At the r2SCAN level, a Ge dangling bond (backed by three Ge) with added O near the interface of GeO2 on Ge(001) (1.4 Å into the Ge from interface 2) (remark: one site in one model; the site was built around H, so may be tight; a lower structure may be missing; the passivant also bonds to other atoms; not checked against measurements) shows a binding energy of O relative to a free O atom (positive if bound), charge state -1 before and after binding of 4.94 eV, a binding energy referenced to a single O atom in vacuum (p-type limit with E_F at the Ge VBM, positive for exothermic binding) of 4.94 eV, a binding energy E_b with respect to a free O atom (E_F at Ge mid-gap, E_b > 0 if bound) of 4.94 eV and an E_b vs. free O atom (E_F = E_C of Ge, positive if bound) of 4.94 eV. According to HSE06, a Si dangling bond (backed by two Si and one Ge, a model of the Pb1 centre) with added O near the interface of SiO2 on Si0.75Ge0.25(001) strained to Si (1.0 Å into the Si0.75Ge0.25 from interface 1) (remark: one site in one model; the site was built around H, so may be tight; a lower structure may be missing; the passivant also bonds to other atoms; its rebonding leaves an atom further out short of a bond; its depth differs with its charge; not checked against measurements) has a binding energy of O relative to a free O atom (positive if bound), charge state +1 before and after binding of 6.98 eV, a binding energy of O relative to a free O atom (positive if bound), charge state 0 before and after binding of 6.88 eV, an O binding energy E_b (free-atom reference, E_F at the Si0.75Ge0.25 VBM, positive = bound) of 6.88 eV and a binding energy relative to an isolated O atom with the Fermi level at midgap of Si0.75Ge0.25 (positive = bound) of 6.88 eV. At the HSE06 level, a Ga dangling bond (backed by three N) with added O near the interface of SiO2 on the polar faces of Al0.25Ga0.75N (0.6 Å into the Al0.25Ga0.75N from interface 1, the metal face, (0001), of Al0.25Ga0.75N against SiO2) (remark: one site in one model; the site was built around H, so may be tight; a lower structure may be missing; the passivant also bonds to other atoms; not checked against measurements) shows a binding energy of O relative to a free O atom (positive if bound), charge state 0 before and after binding of 4.04 eV, a binding energy of O relative to a free O atom (positive if bound), charge state -1 before and after binding of 6.75 eV, a binding energy relative to an isolated O atom with the Fermi level at midgap of Al0.25Ga0.75N (positive = bound) of 3.65 eV and an energy released on binding a free O atom with the Fermi level at the bottom of the Al0.25Ga0.75N conduction band of 6.73 eV. At the r2SCAN level, an N vacancy with added O near the Al2O3/GaN(0001) interface (depth 4.1 Å in the GaN, Ga-polar (0001) face against Al2O3, interface 1) (remark: one site in one model; not checked against measurements) shows a binding energy of O relative to a free O atom (positive if bound), charge state +1 before and after binding of 8.24 eV, an O binding energy E_b (free-atom reference, E_F at the GaN VBM, positive = bound) of 8.24 eV, a binding energy relative to an isolated O atom with the Fermi level at midgap of GaN (positive = bound) of 8.24 eV and an energy released on binding a free O atom with the Fermi level at the bottom of the GaN conduction band of 8.16 eV. According to r2SCAN, an N vacancy with added O near the HfO2/GaN(0001) interface (depth 1.5 Å in the GaN, Ga-polar (0001) face against HfO2, interface 1) (remark: one site in one model; not checked against measurements) has a binding energy of O relative to a free O atom (positive if bound), charge state 0 before and after binding of 7.61 eV. According to HISS, V_N+O near the SiO2-on-Si3N4 interface (1.1 Å from interface 1 on the amorphous SiO2 side) (remark: one site in one model; the defect moves or rebonds away from this site; its rebonding leaves an atom further out short of a bond; not checked against measurements) has a binding energy of O relative to a free O atom (positive if bound), charge state +1 before and after binding of 6.93 eV, a binding energy of O relative to a free O atom (positive if bound), charge state 0 before and after binding of 6.47 eV, a binding energy of O relative to a free O atom (positive if bound), charge state -1 before and after binding of 6.68 eV, an energy required to remove the O atom to a free atom, with the Fermi level at the VBM of amorphous Si3N4 of 6.93 eV, an E_b(O) at E_F = midgap of a-Si3N4 (vs. free O atom, E_b > 0 means bound) of 6.77 eV and a binding energy of O relative to a free O atom (positive if bound), Fermi level at the CBM of amorphous Si3N4 of 6.68 eV.